First-principles data

Formula & Space group & Method & Remark & E_mix (ref. Rb2TlInO4 and Cs2TlInO4, both P2/m) [meV per atom] \\
\hline
CsRbTlInO4 & P2/m, no. 10 & r2SCAN50 & doubtful: it includes the strain energy of another functional's geometry & 1.164 \\